- amorphous mixed oxide of indium, gallium and zinc in the atomic proportions 1:4:1, Ga atom (neighbours O at 1.80, 1.86, 1.86 and 1.87 Å; nearest metal Ga at 3.11 Å; 2.56 Å from the defect) at an O vacancy (charge +2; the missing O was bonded to 1 In and 2 Ga; nearest metals Ga at 2.6 Å, In at 2.6 Å, Ga at 2.8 Å, Ga at 3.0 Å and Ga at 3.2 Å): HSE06 on r²SCAN geometries (remark: such values missed their lab check; a learned potential made the glass) quadrupole coupling C_Q of ⁷¹Ga -12.7 MHz, field-gradient asymmetry η 0.28
- the aqueous cleavage of the Si-C bond of Si(OH)F2-CH3 (a cluster model of a low-k organosilicate) by OH⁻ with N(CH3)4⁺, 3 further explicit waters, etchant at 1 mol/L, its parts already together, associative path: PBE0-D3(BJ)/SMD//B3LYP-D4 (remark: this method missed its lab check) Gibbs energy of the reactant complex relative to the separated reactants (25 °C) -30.3 kJ/mol, Gibbs energy of the first transition state relative to the separated reactants (Si-O forms and 2 H transfers, 25 °C) 35.5 kJ/mol, Gibbs energy of the intermediate relative to the separated reactants (adduct, 25 °C) -25.2 kJ/mol, Gibbs energy of the second transition state relative to the separated reactants (Si-C breaks and H transfer, 25 °C) 108.5 kJ/mol, Gibbs energy of the product complex relative to the separated reactants (25 °C) -122.5 kJ/mol
- the reaction IrCl(CO)3* → Ir(CO)3* + Cl* on Si-terminated IrSi(011) (axes b < a < c) precovered with 3.8 N(CH3)2 per nm², 1.57 nm² cell: harmonic transition-state theory on rev-vdW-DF2 (remark: this method missed its lab check on clean surfaces' barriers; it may split as it lands; may be too fast, as any rise to the separated fragments isn't counted) log10 of the forward rate constant in s⁻¹ (200 °C) 11.8, log10 of the forward rate constant in s⁻¹ (300 °C) 11.8, log10 of the forward rate constant in s⁻¹ (400 °C) 11.9
- 4H-CSi (space group P6$_{3}$mc, hexagonal), complex of Sc substituting for Si and F substituting for C, energetically preferred configuration in each charge state: HSE (remark: its two charges lie on unlike sites or axes; not checked against measurements) transition level above the valence band top at a hydrostatic volume change of -1.5% (+1/0) 1.622 eV, transition level above the valence band top at a hydrostatic volume change of +1.5% (+1/0) 1.570 eV, transition level above the valence band top at +2% biaxial strain in the (001) plane (+1/0) 1.820 eV, transition level above the valence band top at -1% strain under uniaxial stress along [100] in the most favourable orientation (+1/0) 1.408 eV, transition level above the valence band top at +1% strain under uniaxial stress along [100] in the most favourable orientation (+1/0) 1.610 eV
- monolayer of NbOI$_{2}$-type NbOF$_{2}$ containing an uncharged 180° domain wall, started within a pair of chains, two walls per 2 cells: r²SCAN+rVV10 (remark: not checked against measurements; the wall may be at a saddle, and functionals differ widely) wall energy (negative if stripes are preferred) -1.31 meV/Å, peak polar displacement between the walls as a share of the uniform layer's 1.08
- RuSi (space group Pm$\bar{3}$m, cubic), vacancy-mediated Al diffusion, at a Si lattice site with a paired Si vacancy, rich limits bounded by the pure elements or by spontaneously forming vacancies, no competing compounds included: r²SCAN (remark: this method missed its lab check; diffusion in real samples may be far faster) activation energy of diffusion with equilibrium vacancies (Ru-rich) 2.81 eV, activation energy of diffusion with equilibrium vacancies (Si-rich) 3.08 eV
- elementary step N$_{2}$O(ad) → NO(ad) + N(ad) on acac-modified Rh(111) (ligand density 1.9 nm⁻²), 1.57 nm² cell, acac: acetylacetonate: RPBE//rev-vdW-DF2 (remark: not checked against measurements) reaction energy (each species adsorbed separately) -1.81 eV
- gaseous BMe3(OMe2), name: (dimethyl ether)trimethylboron: binary-encounter-Bethe (BEB) theory on G0W0 levels//ωB97X-D3(BJ) (remark: not checked against measurements) total electron-impact ionization cross section at 12 eV 0.494 Å², total electron-impact ionization cross section at 15 eV 2.42 Å², total electron-impact ionization cross section at 20 eV 7.00 Å², total electron-impact ionization cross section at 30 eV 13.7 Å², total electron-impact ionization cross section at 50 eV 19.2 Å², total electron-impact ionization cross section at 70 eV 20.3 Å²
- Al(CH$_{3}$)$_{2}$Cl* → Al(CH$_{3}$)Cl* + CH$_{3}$* on the (110) face of IrAl, Al/Ir-terminated, with 9.8 F nm⁻² preadsorbed, simulation cell of 1.02 nm² in the surface plane: optB88-vdW//rev-vdW-DF2 (remark: the same calculation in rev-vdW-DF2 missed its lab check on clean surfaces' barriers; the surface itself rearranges; the layer rearranges into a higher form than its reference, and a lower one may exist; an adsorbed state may be short-lived; it may split as it lands; the layer has a lower arrangement that the search missed; the barrier may be too high, as the path starts above the reactants' lowest state; the saddle has no imaginary mode on a rigid slab; the search may have missed a lower arrangement of the layer; may include a further rebuilding of the surface; an earlier saddle may be higher; further bonds break past the saddle) activation barrier from the adsorbed reactant 0.47 eV
- amorphous In-Zn-O with In:Zn = 1:1, O atom (neighbours Zn at 1.94 Å (which has 4 O), In at 2.13 Å (5 O), In at 2.24 Å (5 O), In at 2.24 Å (6 O)), quenched, defect-free, sample ID 6, 1 eV broadening applied, energy calibrant: measured ZnO peak: r²SCAN with a full core hole (remark: such values missed their lab check; a learned potential made the glass) onset of the O K-edge absorption (where the cross-section reaches 0.25 Mb) 531.63 eV, centroid of the O K-edge absorption (over 528 to 548 eV) 538.25 eV, peak energy of the O K-edge absorption (1st of 3 peaks) 533.4 eV, peak energy of the O K-edge absorption (2nd of 3 peaks) 538.1 eV, peak energy of the O K-edge absorption (3rd of 3 peaks) 545.6 eV
- interstitial-type O defect near the boundary of non-crystalline Al$_{2}$O$_{3}$ on non-crystalline In$_{3}$GaZn$_{2}$O$_{8}$, a-In$_{3}$GaZn$_{2}$O$_{8}$, 6.2 Å from interface 2, neighbours 1 In + 2 O at q = +2, 2 In + 1 Zn at q = -2: r²SCAN (remark: one site in one model; a metastable level in HSE06; the glass itself may hold the carrier; the defect moves or rebonds away from this site; not converged with the cell's size; its depth differs with its charge; the same calculation in HSE06 missed its lab check) transition level above valence band of amorphous In3GaZn2O8 (-1/-2) 0.66 eV
- Pt(110)/P21/c-ZrO$_{2}$(001)/Pt(110) heterostructure in short circuit, 8 cation planes thick, clamped to the polar phase's lattice, twofold axis a along the polar phase's long axis, fcc Pt strained to fit the film, abrupt single-domain model, planes counted from an interface, mean of both sides: r²SCAN+rVV10 (remark: not checked against measurements; the electrode is strained by up to 5.3%; an electrode reconstructed) density of states at the Fermi level in cation plane 1 0.035 per eV per cation, density of states at the Fermi level in cation plane 2 0.00165 per eV per cation, density of states at the Fermi level in cation plane 3 9.95e-05 per eV per cation, density of states at the Fermi level in cation plane 4 5.3e-06 per eV per cation